NbFeGe (space group #38)
functional: DFT-r2SCAN
electrons per atom (filled shells, Nb 4d): 4.4
band centre from the Fermi level (filled shells, Nb 4d): -2.82 eV
electrons per atom (filled shells, Fe 3d): 6.8
band centre from the Fermi level (filled shells, Fe 3d): -2.80 eV
electrons per atom (filled shells, Ge 4s): 1.3
band centre from the Fermi level (filled shells, Ge 4s): -10.10 eV

AgNi(SO<sub>4</sub>)F (space group #2)
functional: r2SCAN+U
elastic constant (C24): -4.5 GPa
elastic constant (C25): 13.3 GPa
elastic constant (C26): -14.7 GPa
elastic constant (C34): -18.3 GPa
elastic constant (C35): 7.6 GPa
elastic constant (C36): -4.3 GPa

CsRbSrF<sub>4</sub> (space group #107)
functional: DFT-r2SCAN
quadrupole coupling size (Rb): 11.6 MHz
highest NQR line (Rb): 5.81 MHz
field gradient Vzz (Sr): -0.012 ×10²¹ V/m²
field gradient's asymmetry (Sr): 0.00
quadrupole coupling size (Sr): 0.088 MHz
highest NQR line (Sr): 0.015 MHz

Ni2PdCu6 (space group P-6m2)
functional: DFT-r2SCAN
energy of formation: 0.07 eV/atom

Y<sub>5</sub>SnS<sub>4</sub> (space group #87)
functional: DFT-r2SCAN
computed band gap with spin-orbit coupling: 0.00 eV

ZrTiSnC (space group P-3m1)
functional: DFT-r2SCAN
remark: metallic, and in good metals electrons carry most of the heat
bulk over shear modulus: 1.52
longitudinal sound speed: 6.21 km/s
transverse sound speed: 3.68 km/s
mean sound speed: 4.07 km/s
Debye temperature: 477 K
minimum lattice thermal conductivity: 1.2 W/(m K)

LaPd<sub>2</sub>Ge (space group #62)
functional: DFT-r2SCAN
elastic constant (C44): 19.0 GPa
elastic constant (C55): 42.6 GPa
elastic constant (C66): 29.1 GPa

Sr<sub>3</sub>Mg<sub>2</sub>Ag<sub>4</sub> (space group #12)
functional: DFT-r2SCAN
plasma frequency: 4.28 eV
rms Fermi velocity: 6.12 ×10⁵ m/s
resistivity times mean free path: 17.4 ×10⁻¹⁶ Ω m²
lowest plasma frequency: 3.64 eV
highest plasma frequency: 4.85 eV
resistivity times mean free path along best axis: 14.1 ×10⁻¹⁶ Ω m²